AlGaInAs3 in P3m1, trigonal; HSE06; calculated width of the largest electronic gap close to EF 0.817 eV; calculated E_LUMO − E_HOMO 0.817 eV
ordered Si2.5Ge0.5N4 in Pm, monoclinic; HSE06@PBE; calculated width of the largest electronic gap close to EF 5.637 eV; calculated E_LUMO − E_HOMO 5.637 eV
BiSbSe3 in R3m, Cd substituting for Bi, under -0.5% of biaxial strain in the (0001) plane, 25% Cd; r2SCAN+D3(BJ); calculated width of the largest electronic gap close to EF 0.567 eV; calculated E_LUMO − E_HOMO 0.000 eV
ordered Hg0.25Zn0.75S in P-4m2, tetragonal, under +1.2% of biaxial strain in the (001) plane (on the ordered crystal's own axes); PBEsol+D3(BJ); calculated width of the largest electronic gap close to EF 1.114 eV; calculated E_LUMO − E_HOMO 1.114 eV
TiSrGeO5 in P21/c, monoclinic; HSE06; calculated width of the largest electronic gap close to EF 4.591 eV; calculated E_LUMO − E_HOMO 4.591 eV
SnGe3Si2N8 in Imm2, Bi substituting for Si, 1 in 4; r2SCAN+D3(BJ); calculated width of the largest electronic gap close to EF 1.001 eV; calculated E_LUMO − E_HOMO 0.000 eV
ordered Al0.5Ga0.5As in Cm, monoclinic, substitutional Si impurity at the Ga site (site 1 of 2), 25% Si; revPBE; calculated width of the largest electronic gap close to EF 0.625 eV; calculated E_LUMO − E_HOMO 0.000 eV
8H-ZnS, neutral vacancy on the Zn sublattice (site 3 of 4), 48-atom cell; PBEsol (remark: doubtful: the moment doesn't fit the electron count, so bands are partly filled on this k-mesh); calculated width of the largest electronic gap close to EF 1.790 eV; calculated E_LUMO − E_HOMO 0.000 eV [lab value: undoped ZnS (8H, P63mc): band gap = 3.83 eV]